First-principles data

Formula  System  Theory  Remark  log10 k_des (s⁻¹) at 200 °C  log10 k_des (s⁻¹) at 300 °C  log10 k_des (s⁻¹) at 400 °C
tmeda adsorbed on Ni/Si-terminated NiSi(111)  tmeda: tetramethylethylenediamine  detailed balance with unit sticking on rev-vdW-DF2  this method missed its lab check on binding energies  2.2  5.1  7.2
AlCl(ads) on IrAl(110) with Al/Ir termination  -  detailed balance with unit sticking on rev-vdW-DF2  this method missed its lab check on binding energies  -18.6  -12.6  -8.4
CH3C(O)CHCCH2(ads) on Al3Sc(111) with Al/Sc termination  -  detailed balance with unit sticking on optB88-vdW//rev-vdW-DF2  the same calculation in rev-vdW-DF2 missed its lab check on binding energies  -15.3  -9.2  -5.0
BH2OC(CH3)(CHC(CH3)(O)) surface species on Ir(111)  -  detailed balance with unit sticking on r2SCAN+rVV10//rev-vdW-DF2  the same calculation in rev-vdW-DF2 missed its lab check on binding energies; some starts fell apart, so it may be short-lived  -10.5  -5.4  -1.9
WO2F2 on Si-terminated tetragonal WSi2(112)  -  detailed balance with unit sticking on rev-vdW-DF2  this method missed its lab check on binding energies  -13.1  -7.7  -3.9
CO on the Mo/Si-terminated (110) surface of tetragonal MoSi2  -  detailed balance with unit sticking on rev-vdW-DF2  this method missed its lab check on binding energies  -5.3  -1.7  0.8
CH3CH2CH3 adsorbed on Mo(110)  -  detailed balance with unit sticking on optB88-vdW//rev-vdW-DF2  the same calculation in rev-vdW-DF2 missed its lab check on binding energies  10.8  11.5  11.9
C2H2(ads) on NiAl(110) with Al/Ni termination  -  detailed balance with unit sticking on rev-vdW-DF2  this method missed its lab check on binding energies  -5.3  -1.4  1.3
CH3CH(CH3)NH2 adsorbed on Si-terminated CoSi2(111)  -  detailed balance with unit sticking on RPBE//rev-vdW-DF2  the same calculation in rev-vdW-DF2 missed its lab check on binding energies  12.8  13.5  13.9
TiI4 adsorbed on Al-terminated γ-TiAl(110)  -  detailed balance with unit sticking on rev-vdW-DF2  this method missed its lab check on binding energies; an adsorbed state has a lower form, perhaps behind a barrier  7.0  8.6  9.7
Al(C2H5)2Cp adsorbed on Al-terminated Al3Ta(110)  -  detailed balance with unit sticking on r2SCAN+rVV10//rev-vdW-DF2  the same calculation in rev-vdW-DF2 missed its lab check on binding energies; some starts fell apart, so it may be short-lived  9.2  10.7  11.7
MoBr4 adsorbed on the Si-terminated Mo3Si(110) surface  -  detailed balance with unit sticking on RPBE//rev-vdW-DF2  the same calculation in rev-vdW-DF2 missed its lab check on binding energies  1.1  4.1  6.2
cyclic CH2CH2CH2CH2CH2CH2 adsorbed on the Ru(10-15) surface  -  detailed balance with unit sticking on optB88-vdW//rev-vdW-DF2  the same calculation in rev-vdW-DF2 missed its lab check on binding energies  6.2  7.8  8.9
CH2CO adsorbate on Ni(111)  -  detailed balance with unit sticking on r2SCAN+rVV10//rev-vdW-DF2  the same calculation in rev-vdW-DF2 missed its lab check on binding energies  0.4  3.3  5.4
CH3CH2I adsorbed on W(110)  -  detailed balance with unit sticking on optB88-vdW//rev-vdW-DF2  the same calculation in rev-vdW-DF2 missed its lab check on binding energies  2.5  4.9  6.5
P(CH3)3* on Al-terminated θ-CuAl2(001)  -  detailed balance with unit sticking on rev-vdW-DF2  this method missed its lab check on binding energies  4.4  6.4  7.7
Al(iPr-amd)(CH3)2 adsorbed on Al/Co-terminated CoAl(110)  iPr-amd: N,N'-diisopropylacetamidinate  detailed balance with unit sticking on rev-vdW-DF2  this method missed its lab check on binding energies  7.4  9.9  11.6
HCN adsorbed on Si-terminated TaSi2(10-12)  -  detailed balance with unit sticking on optB88-vdW//rev-vdW-DF2  the same calculation in rev-vdW-DF2 missed its lab check on binding energies  -3.5  0.2  2.7
cyclo[C(CH2)CHCHCHCH] adsorbed on Sc/Si-terminated ScSi(010) (axes c < a < b)  -  detailed balance with unit sticking on optB88-vdW//rev-vdW-DF2  the same calculation in rev-vdW-DF2 missed its lab check on binding energies  -16.2  -10.3  -6.2
HN(CH3)2 adsorbate on Cu(111)  -  detailed balance with unit sticking on rev-vdW-DF2  this method missed its lab check on binding energies  8.3  9.7  10.7
surface-bound SiHBr3 on silicon-terminated C54-TiSi2(111)  -  detailed balance with unit sticking on optB88-vdW//rev-vdW-DF2  the same calculation in rev-vdW-DF2 missed its lab check on binding energies; some starts fell apart, so it may be short-lived  11.3  12.1  12.7
CH3CCC(CH3)O(ads) on RhAl(110) with Al/Rh termination  -  detailed balance with unit sticking on optB88-vdW//rev-vdW-DF2  the same calculation in rev-vdW-DF2 missed its lab check on binding energies  -9.3  -4.2  -0.7
Si-terminated TiSi(210) (lattice constants b < c < a) with adsorbed CH3NCH2  -  detailed balance with unit sticking on RPBE//rev-vdW-DF2  the same calculation in rev-vdW-DF2 missed its lab check on binding energies  11.7  12.8  13.5
HCl adsorbed on Si-terminated MnP-type RhSi(011) (axes b < a < c)  -  detailed balance with unit sticking on rev-vdW-DF2  this method missed its lab check on binding energies  10.8  11.3  11.7